clean Si(001)-(2×1) under −1.5% biaxial strain, neutral Bi atom on Si's site, 2.29 nm² supercell / HSE06-D3(BJ)//r2SCAN+rVV10 (remark: r2SCAN+rVV10 missed its lab check; its electronic state is in doubt; may include the trapping of the dopant's carrier; the reference's carrier lies at the surface, so it depends on that one's depth) / energy change on moving the atom from the ninth to the sixth layer: -0.15 eV